First-principles data

1. Al2 Mn3 Pd1 Zr2 (P3m1): HSEsol density of states within about 0.2 eV of the Fermi level 0.326 states/eV per atom, spin polarisation near the Fermi level 0.16 %, largest spin moment on one atom 4.256 μB
2. Cs2Ca2H2Cl3F (Cmme): DFT-r2SCAN (remark: doubtful) hole mass (harmonic mean over directions) 3.146 m_e
3. Ge4 Hf1 Ni2 Ti1 (P4mm): DFT-HSE06 bulk modulus 132 GPa
4. In2 Mo1 O6 (I-42m): PET-OMAD-S (machine-learned potential) (remark: without LO-TO splitting) highest zone-center phonon frequency 940 cm⁻¹